Computed values

formula & space group & case & functional & remark & result \\
\hline
Mg$_{3}$Y$_{3}$PdCuGa & P-6 & cadmium substitutional on copper (Cd$_{Cu}$), with 25% cadmium & DFT-LDA & - & density of states within about 0.4 eV of the Fermi level 0.720 states/eV per atom \\
(100) LaCu$_{2}$GaGe surface & P4/nmm & thickness t = 4.2 Å & DFT-LDA & doubtful: it includes the strain energy of another functional's geometry & surface energy 1.48 J/m² \\
(010) BaHOBr surface & Pnma & thickness t = 6.5 Å & HSEsol+SOC & doubtful: it includes the strain energy of another functional's geometry & surface energy 0.36 J/m² \\
(111) Ti$_{6}$In$_{2}$N surface & Fm-3m & thickness t = 14.3 Å & r2SCAN meta-GGA & - & density of states within about 0.2 eV of the Fermi level 1.182 states/eV per atom \\
RuNi$_{2}$Al$_{3}$ & P4/mmm & - & PET-OMat-S (machine-learned potential) & - & formation energy -0.67 eV per atom \\
Ta2TiNb12 & I4/m & - & SevenNet-0 (machine-learned potential) & - & elastic constant C44 2.59 GPa; highest zone-centre vibration of the computed cell 151.5 cm⁻¹; energy of mixing from TiNb4 and TaNb4 in the I4/m structure 2.392 meV/atom; Poisson's ratio (Hill average) 0.478; longitudinal speed of sound in a polycrystal 4.425 km/s; transverse speed of sound in a polycrystal 0.900 km/s \\
Cs$_{3}$AlGa$_{2}$Bi$_{3}$H$_{3}$ & R3 & - & DFT-LDA & - & volume 27.9 Å³ per atom \\
(11-20) ZnInPS surface & R3m & thickness t = 8.0 Å & HSE06 hybrid DFT & - & surface energy 0.51 J/m² \\
RhCu8 & I4/mmm & (110) surface, 21.5 Å film & DFT (PBEsol) & - & density of states within about 0.2 eV of the Fermi level 0.474 states/eV per atom \\
TaS$_{2}$H & R3m & freestanding sheet, 2-layer-thick film & r²SCAN+D3(BJ) & - & ionization potential 6.53 eV \\
(100) K$_{4}$OBr$_{2}$ surface & I4/mmm & thickness t = 10.2 Å & HSE06 hybrid DFT & - & surface energy 0.18 J/m² \\
(11-20) Ni$_{2}$CuAl$_{5}$ surface & R3m & thickness t = 6.9 Å & r2SCAN meta-GGA & - & surface energy 1.39 J/m² \\
Na6TeSeH2 & Fm-3m & - & r2SCAN meta-GGA & - & mean electron effective mass 0.32 electron masses \\
Fe$_{3}$Ni$_{5}$ & Cmmm & - & PET-OMat-S (machine-learned potential) & - & elastic Debye temperature 472.9 K \\
Ag2In3Bi & Fmm2 & (110) surface, 7.4 Å film & r2SCAN meta-GGA & - & computed band gap 0.00 eV \\
Au4Cu5Zn & C2/m & (010) surface, 7.7 Å film & PET-OMAD-S (machine-learned potential) & - & surface energy 1.44 J/m² \\
(11-20) Mg$_{2}$Cd$_{2}$Se$_{3}$Te surface & R3m & thickness t = 8.7 Å & r²SCAN+D3(BJ)-ATM & - & computed smallest direct gap 2.194 eV \\
Hf3S2SeTe3 & Cm & sheet, 2 layers & r²SCAN+D3(BJ) & - & mean distance to the nearest neighbour 2.658 Å; height between the outermost atoms 10.22 Å; mean spacing of the layers 6.551 Å \\
AgBi2F8 & C2/m & (110) surface, 7.0 Å film & DFT-LDA & - & computed band gap 0.00 eV \\
TaAt$_{4}$ & C2/m & - & optB86b-vdW & doubtful: it includes the strain energy of another functional's geometry & formation energy -0.41 eV per atom \\
(001) BiGaSe$_{3}$ surface & P2$_{1}$/m & thickness t = 20.0 Å & DFT (PBEsol) & - & surface energy 0.38 J/m² \\
Ti$_{7}$CN$_{6}$ & C2/m & neutral missing titanium atom (V$_{Ti}$) (site 3 of 4), calculated in a cell of 42 atoms & DFT-LDA & - & density of states within about 0.4 eV of the Fermi level 0.330 states/eV per atom \\
copper(III) fluoride (CuF$_{3}$) & C2/m & freestanding sheet, layer number N = 1 & HISS & - & computed band gap 4.62 eV \\
Ti$_{3}$MnRh$_{2}$ & P4/mmm & neutral missing manganese atom (V$_{Mn}$), calculated in a cell of 24 atoms & r2SCAN meta-GGA & - & mean outward shift of the defect site's first shell of neighbours -0.036 Å; largest shift of a host atom 0.063 Å \\